optB88-vdW//rev-vdW-DF2 gives the dissociation of SiH$_{3}$CH$_{3}$* into SiH$_{2}$CH$_{3}$* and H* on the Si-terminated NbSi$_{2}$(10$\bar{1}$2) surface precovered with 13.7 Si atoms/nm² (cell cross-section 1.53 nm^2) (remark: the same calculation in rev-vdW-DF2 missed its lab check on clean surfaces' barriers; the layer has a lower arrangement that the search missed) a barrier height from the adsorbed reactant to the transition state of 0.77 eV, a reverse barrier height, E$_{b}$,rev, from products at infinite separation on the surface of 1.66 eV and a TS energy vs. gas-phase reactant of 0.31 eV.
optB88-vdW//rev-vdW-DF2 gives the conversion of adsorbed Ti(N(CH$_{3}$)$_{2}$)2(NH$_{3}$)Cl$_{2}$ into adsorbed Ti(N(CH$_{3}$)$_{2}$)2(NH$_{3}$)Cl plus adsorbed Cl on the (100) surface of TiN terminated by both N and Ti (remark: the same calculation in rev-vdW-DF2 missed its lab check; the top lies below the separated reactants or products) a barrier height from the adsorbed reactant to the transition state of 0.96 eV.
optB88-vdW//rev-vdW-DF2 predicts that N(CH$_{3}$)$_{2}$* dissociating to CH$_{3}$NCH$_{2}$* + H* on Al/Cu-terminated θ-CuAl$_{2}$(101) (remark: the same calculation in rev-vdW-DF2 missed its lab check) has a barrier height from the adsorbed reactant to the transition state of 1.54 eV.
r²SCAN+rVV10//rev-vdW-DF2 gives the reaction Ir(EtCp)(chd)* → Ir(chd)* + (EtCp)* on Ir(211) precovered with 7.7 O per nm² (1.82 nm² cell, chd: 1,3-cyclohexadiene) (remark: the same calculation in rev-vdW-DF2 missed its lab check on clean surfaces' barriers; an adsorbate's ring lies on the surface, and has nearly left its metal; the barrier may be too high, as the path starts above the reactants' lowest state) a barrier height from the adsorbed reactant to the transition state of 0.80 eV.
rev-vdW-DF2 gives the elementary step CH$_{3}$CH$_{2}$OH* → CH$_{3}$CH$_{2}$O* + H* on CO-covered Ru(0001) with 9.8 preadsorbed CO per nm² (cell cross-section 1.02 nm^2) (remark: this method missed its lab check on clean surfaces' barriers; the barrier may be too high, as the path starts above the reactants' lowest state) a barrier height from the adsorbed reactant to the transition state of 1.08 eV, a reverse barrier height, E$_{b}$,rev, from products at infinite separation on the surface of 1.40 eV and a ΔE$_{a}$,app (covered − clean), with gas-phase reference states of 0.10 eV.
RPBE//rev-vdW-DF2 gives the reaction Co(CO)3(NO)* → Co(CO)3* + NO* on Si-terminated CoSi2(111) precovered with 5.4 N per nm² (1.12 nm² cell) (remark: the surface itself rearranges; the layer rearranges into a higher form than its reference, and a lower one may exist; the layer has a lower arrangement that the search missed; the barrier may be too high, as the path starts above the reactants' lowest state; the saddle has no imaginary mode on a rigid slab; may include a further rebuilding of the surface; the layer is metastable) a barrier height from the adsorbed reactant to the transition state of 1.03 eV.
optB88-vdW//rev-vdW-DF2 predicts that the reaction Ni(EtCp)2* → Ni(cyclo[C(CHCH3)CHCHCHCH])(EtCp)* + H* on Ni/Si-terminated NiSi(111) precovered with 2.6 Si per nm² (cell cross-section 1.54 nm^2) (remark: the same calculation in rev-vdW-DF2 missed its lab check on clean surfaces' barriers) has a barrier height from the adsorbed reactant to the transition state of 1.05 eV and a TS energy vs. gas-phase reactant of -0.87 eV.
rev-vdW-DF2 predicts that the decomposition Al(CH$_{3}$CH(CH$_{2}$)CH$_{3}$)3(a) → Al(CH$_{3}$CH(CH$_{2}$)CH$_{3}$)2(a) + CH$_{3}$CH(CH$_{2}$)CH$_{3}$(a) on pre-covered Al/Sc-terminated Al$_{3}$Sc(111), 6.9 Cl nm⁻² (cell cross-section 2.03 nm^2) (remark: this method missed its lab check on clean surfaces' barriers; the layer rearranges into a higher form than its reference, and a lower one may exist) has a barrier height from the adsorbed reactant to the transition state of 0.80 eV.
rev-vdW-DF2 predicts that *H$_{2}$O → *OH + *H on Rh(211) predosed with oxygen to 7.5 atoms nm⁻² (cell cross-section 1.07 nm^2) (remark: this method missed its lab check on clean surfaces' barriers) has a barrier height from the adsorbed reactant to the transition state of 1.19 eV, a reverse barrier height, E$_{b}$,rev, from products at infinite separation on the surface of 1.04 eV, a TS energy vs. gas-phase reactant of 0.63 eV and a ΔE$_{a}$,app (covered − clean), with gas-phase reference states of 0.64 eV.
r²SCAN+rVV10//rev-vdW-DF2 gives the reaction cyclo[C(CH)CHCHCHCH]* → CHCHCHCHCCH* on Hf/N-terminated HfN(100) (remark: the same calculation in rev-vdW-DF2 missed its lab check) a barrier height from the adsorbed reactant to the transition state of 1.51 eV.
rev-vdW-DF2 predicts that the reaction Ta(CH3)3Cl2* → Ta(CH3)3Cl* + Cl* on Si-terminated TaSi2(10-12) precovered with 3.9 N(CH3)2 per nm² (1.53 nm² cell) (remark: this method missed its lab check on clean surfaces' barriers) has a barrier height from the adsorbed reactant to the transition state of 1.36 eV and a TS energy vs. gas-phase reactant of 0.88 eV.
rev-vdW-DF2 gives Ti(CH$_{3}$)Cl* → Ti(CH$_{3}$)* + Cl* on Si/Ti-terminated Ti$_{5}$Si$_{3}$(0001) (remark: this method missed its lab check; the program warned about an electronic state) a barrier height from the adsorbed reactant to the transition state of 0.41 eV.
optB88-vdW//rev-vdW-DF2 gives the reaction Al(EtCp)Cl* → Al(EtCp)* + Cl* on Al/Ru-terminated RuAl(110) (remark: the same calculation in rev-vdW-DF2 missed its lab check; an adsorbate's ring lies on the surface, and has nearly left its metal) a barrier height from the adsorbed reactant to the transition state of 0.47 eV.
optB88-vdW//rev-vdW-DF2 gives dissociation of adsorbed CHOH into adsorbed CH and OH on the Al-terminated (110) surface of D0₂₃ ZrAl$_{3}$ (remark: the same calculation in rev-vdW-DF2 missed its lab check) a barrier height from the adsorbed reactant to the transition state of 0.15 eV.
rev-vdW-DF2 gives the dissociation of adsorbed NH$_{3}$ into adsorbed NH$_{2}$ and H on Mo(321) with 2.4 preadsorbed Cp ligands per nm² (cell cross-section 1.67 nm^2) (remark: this method missed its lab check on clean surfaces' barriers; the layer has a lower arrangement that the search missed) a barrier height from the adsorbed reactant to the transition state of 0.68 eV.
RPBE//rev-vdW-DF2 predicts that the reaction CHC* → C2* + H* on Ru/Si-terminated CsCl-type RuSi(110) precovered with 14.4 Si per nm² (0.97 nm² cell) (remark: an adsorbed state may be short-lived; the barrier may be too high, as the path starts above the reactants' lowest state; the surface itself rearranges) has a barrier height from the adsorbed reactant to the transition state of 1.95 eV.
r²SCAN+rVV10//rev-vdW-DF2 predicts that the reaction TaH2(NH2)Cp2* → TaH2Cp2* + NH2* on N-terminated ε-TaN(10-11) (remark: the same calculation in rev-vdW-DF2 missed its lab check; the barrier may be too low, as DFT didn't follow the whole path) has a barrier height from the adsorbed reactant to the transition state of 1.21 eV.
rev-vdW-DF2 gives the reaction MoCp2* → Mo(Cp)* + (Cp)* on Mo/Si-terminated tetragonal MoSi2(110) (remark: this method missed its lab check) a barrier height from the adsorbed reactant to the transition state of 0.67 eV.
optB88-vdW//rev-vdW-DF2 gives the COH* → CO* + H* elementary reaction on Si-terminated ZrSi$_{2}$ ((021) facet, axes c < a < b) (remark: the same calculation in rev-vdW-DF2 missed its lab check) a barrier height from the adsorbed reactant to the transition state of 0.49 eV.
rev-vdW-DF2 gives the reaction AlCpCl* → AlCl* + (Cp)* on Al-terminated NiAl(100) (remark: this method missed its lab check; an adsorbate's ring lies on the surface, and has nearly left its metal) a barrier height from the adsorbed reactant to the transition state of 1.06 eV.
r²SCAN+rVV10//rev-vdW-DF2 gives the reaction Cu(CF2C(O)CHC(CF3)O)(hfac)* → Cu(CF2C(O)CHC(CF3)O)* + hfac* on Al/Cu-terminated η2-CuAl(001) (axes b < c < a) (hfac: hexafluoroacetylacetonate) (remark: the same calculation in rev-vdW-DF2 missed its lab check; only an estimate, as no saddle converged; further bonds break past the saddle) a barrier height from the adsorbed reactant to the transition state of 0.60 eV.
rev-vdW-DF2 gives the reaction Ti(N(CH3)2)3(Cp)* → Ti(cyclo[CCHCHCHCH])(N(CH3)2)3* + H* on Si-terminated C54-TiSi2(111) precovered with 4.4 I per nm² (cell cross-section 1.82 nm^2) (remark: this method missed its lab check on clean surfaces' barriers; the layer rearranges into a higher form than its reference, and a lower one may exist) a barrier height from the adsorbed reactant to the transition state of 1.06 eV and a TS energy vs. gas-phase reactant of 0.48 eV.
rev-vdW-DF2 gives the reaction MoBr3* → MoBr2* + Br* on Si-terminated Mo5Si3(110) (remark: this method missed its lab check) a barrier height from the adsorbed reactant to the transition state of 0.46 eV.
r²SCAN+rVV10//rev-vdW-DF2 predicts that the reaction CH3* → CH2* + H* on Si-terminated tetragonal WSi2(112) precovered with 4.8 CH3 per nm² (cell cross-section 1.24 nm^2) (remark: the same calculation in rev-vdW-DF2 missed its lab check on clean surfaces' barriers; the surface itself rearranges) has a barrier height from the adsorbed reactant to the transition state of 0.44 eV, a reverse barrier height, E$_{b}$,rev, from products at infinite separation on the surface of 0.93 eV and a ΔE$_{a}$,app (covered − clean), with gas-phase reference states of 0.38 eV.
rev-vdW-DF2 predicts that the elementary step SiH$_{3}$CH$_{3}$* → SiH$_{2}$CH$_{3}$* + H* on CoSi(100) (Co/Si termination, CH$_{2}$CHCH$_{2}$ precoverage 3.4 nm⁻²) (cell cross-section 1.17 nm^2) (remark: this method missed its lab check on clean surfaces' barriers; the layer rearranges into a higher form than its reference, and a lower one may exist; the barrier may be too high, as the path starts above the reactants' lowest state) has a barrier height from the adsorbed reactant to the transition state of 0.35 eV and a reverse barrier height, E$_{b}$,rev, from products at infinite separation on the surface of 0.37 eV.